cluster of 6 Rh atoms on the bare monoclinic ZrO2(-111) surface, most favorable adsorption geometry found, cluster unreacted with the surface by rev-vdW-DF2 (remark: the same calculation in r2SCAN+rVV10 missed its lab check) -> energy per atom above the bulk-metal reference 1.86 eV, mean adsorption energy per atom relative to free atoms (positive = exothermic) 4.25 eV, splitting energy into 4-atom + 2-atom adsorbed clusters 1.94 eV, splitting energy into 3-atom + 3-atom adsorbed clusters 3.15 eV